Crystal & Symmetry & Functional & Result \\
\hline
BiGeSbO6 & No. 163 & r2SCAN & pressure derivative of the band gap 13.2 meV/GPa; calculated derivative of the band gap with respect to ln V -2.02 eV; calculated a_V (lowest direct gap) -2.02 eV; B 152 GPa \\
Cs2NpBr6 & No. 225 & r2SCAN+U & largest sphere-integrated spin magnetic moment 2.98 μ_B \\
La3Pd4Sb4 & No. 71 & r2SCAN & L* (CIELAB colour) 72; CIELAB a* 3; CIELAB yellow-blue coordinate b* 2; CIELAB chroma C* 4 \\
AgBiFe2O6(O2) & No. 1 & r2SCAN+U & net magnetic moment μ 0.0 Bohr magnetons per atom \\
Ba2FeUO6 & No. 225 & HSE06 & calculated smallest valence-to-conduction band separation at the same k-point 3.93 eV \\
Y3CuN & No. 63 & r2SCAN & magnetisation μ_0M 0.14 T; spin polarization ratio at the Fermi level 30 % \\
MgZn2Cl6 & No. 72 & r2SCAN+rVV10 & m_h* along a 3.3 m_0; hole effective mass along the c axis 4.6 m_0; hole effective mass along the b axis 7.6 m_0 \\
La5O4(SeO3)2Cl3 & C2/m & r2SCAN & ΔE_hull 13 meV/atom; cohesion energy 5.69 eV per atom; density 5.01 g/cc \\
platinum sesquioxide & No. 65 & r2SCAN & L* (CIELAB colour) 69; CIELAB a* 2; CIELAB yellow-blue coordinate b* 11; CIELAB chroma C* 11 \\
BaSbSe2F & No. 129 & r2SCAN+rVV10 & magnitude of C_Q(Sb) 265 MHz; maximum antimony nuclear quadrupole resonance (NQR) frequency 79.4 MHz; V_zz(F) 1.03 ×10²¹ V/m²; η of the EFG at F 0.00 \\
La3Se2S & No. 164 & r2SCAN+rVV10 & occupation n_5d per La atom 2.1; occupation n_4f per La atom 0.2; occupied La 4f band center relative to the Fermi level -2.31 eV; occupation n_4p per Se atom 4.4; occupied Se 4p band center relative to the Fermi level -4.43 eV; occupation n_3p per S atom 4.5 \\
EuY2S3 & P-3m1 & r2SCAN & Eu atomic magnetic moment μ(Eu) 6.78 μ_B \\
Li2CdZnF6 & No. 146 & r2SCAN & VB1–VB2 splitting 0.00 eV \\
NbCuGa & No. 38 & r2SCAN & interband ε_2 at 0.5 eV 55; interband ε_2 at 0.75 eV 49; interband ε_2 at 1 eV 48; interband ε_2 at 1.25 eV 47; interband ε_2 at 1.5 eV 35; interband ε_2 at 2 eV 22 \\
MgNiPdGa & F-43m & r2SCAN & G 32.2 GPa; Young's modulus 89.4 GPa; ν 0.39; density 7.80 g/cc; B 135 GPa; elastic anisotropy (universal index) 8.4 \\
Rb2AuI5 & No. 107 & r2SCAN+rVV10 & average volume per atom 42 Å³/atom \\
NiN2S2 & No. 12 & HSE06 & calculated smallest valence-to-conduction band separation at the same k-point 1.56 eV; bandgap calculated with spin–orbit coupling (SOC) 1.07 eV \\
Li2Cu2HfS4 & No. 12 & r2SCAN shifted to the HSE06 gap & RI (long-wavelength limit) 2.69; optical dielectric constant 7.24; index of refraction at 589 nm 3.01; long-wavelength refractive-index anisotropy 0.310; birefringence Δn at 589 nm 0.517; optical absorption edge at 1 μm⁻¹ (direct transitions only) 1.69 eV \\
Ac2C2I & No. 15 & r2SCAN+rVV10 & formation energy from the elements -0.8 eV per atom \\
LaYPt4Sn2 & No. 187 & r2SCAN & interband ε_2 at 0.5 eV 57; interband ε_2 at 0.75 eV 40; interband ε_2 at 1 eV 31; interband ε_2 at 1.25 eV 16; interband ε_2 at 1.5 eV 11; interband ε_2 at 2 eV 8.9 \\
RhPdPt6 & No. 123 & r2SCAN & nearest-neighbour Pt–Pt distance 2.76 Å; closest Rh–Pt contact distance 2.76 Å; closest Pd–Pt contact distance 2.77 Å \\
GdNpCl6 & C2 & r2SCAN+rVV10 & closest Gd–Cl contact distance 2.67 Å; closest Np–Cl contact distance 2.74 Å \\
Ba4InNbO8 & No. 65 & r2SCAN & m_e* along b 0.84 m_0; a-axis electron effective mass 1.5 m_0; electron effective mass m_e* along the c direction 2.5 m_0 \\
Na4PdGeO6 & C2 & r2SCAN shifted to the HSE06 gap & RI (long-wavelength limit) 2.10; optical dielectric constant 4.41; index of refraction at 589 nm 2.22; long-wavelength refractive-index anisotropy 0.220; birefringence Δn at 589 nm 0.278; ν_d 12 \\
TiTcRhGe & No. 216 & r2SCAN & VB1–VB2 splitting 0.00 eV \\
Pa3N4Se & No. 123 & r2SCAN & magnetisation μ_0M 0.089 T; spin polarization ratio at the Fermi level 100 % \\
C11H12N4O3S & No. 2 & r2SCAN+rVV10 & closest H–O contact distance 0.98 Å; closest H–N contact distance 1.02 Å; closest C–H contact distance 1.08 Å; closest C–O contact distance 1.24 Å; closest C–N contact distance 1.31 Å; nearest-neighbour C–C distance 1.39 Å \\
Bi3Te2Se2 & No. 12 & r2SCAN+rVV10 & bare conduction-electron plasma energy E_p 3.94 eV; smallest eigenvalue of the unscreened plasma frequency tensor 2.36 eV; first (lowest) plasmon energy 6.35 eV; solar absorptance at zero transmittance 46 %; visible light transmittance of a 10 nm film 13 %; hyperbolic window width 0.35 eV \\
Zn2MnTeO6 & C2/c & r2SCAN+U & magnitude of C_Q(Mn) 34.2 MHz; maximum manganese nuclear quadrupole resonance (NQR) frequency 9.77 MHz; V_zz(Te) -6.87 ×10²¹ V/m²; η of the EFG at Te 0.19 \\
Fe5Si & No. 65 & r2SCAN & net magnetic moment μ 2.1 Bohr magnetons per atom \\
Ba3Sc2UO9 & No. 164 & r2SCAN & VB1–VB2 splitting 0.03 eV \\
YCu2AlGe & I4mm & r2SCAN & absorption cross section per unit volume of a small sphere in water from 400 to 700 nm 18 μm²/μm³; absorption cross section per unit volume of a small sphere in water from 700 to 1350 nm 7.4 μm²/μm³ \\